DFT results

When beta-stannous sulfide is calculated with r2SCAN, the electron effective mass is 0.25 m0. Experimentally, SnS (orthorhombic, Pnma) has an electron mass of 0.45 m_e (density-of-states).
We ran r2SCAN+rVV10 on MgHgP<sub>2</sub>S<sub>6</sub> in R3, #146 and found that its electron effective mass is 0.39 m0.
When Ba<sub>2</sub>Mn<sub>2</sub>SbAsF<sub>2</sub> in Pmma, #51 is calculated with r2SCAN, the electron effective mass is 2.32 m0.
When chalcopyrite BeCN<sub>2</sub> is calculated with r2SCAN, the electron effective mass is 0.39 m0.